Computed values

| Compound | Space group | Theory | Result |
|---|---|---|---|
| AlBiCa₂O₆ | P2₁/c, monoclinic | r2SCAN meta-GGA | mean phonon frequency (Ca) 219 cm-1; mean phonon frequency (Bi) 167 cm-1; mean phonon frequency (Al) 368 cm-1; mean phonon frequency (O) 411 cm-1 |
| Au₂F₈Pt | P1̄, triclinic | r2SCAN+rVV10 | mean phonon frequency (Pt) 193 cm-1; mean phonon frequency (Au) 126 cm-1; mean phonon frequency (F) 326 cm-1 |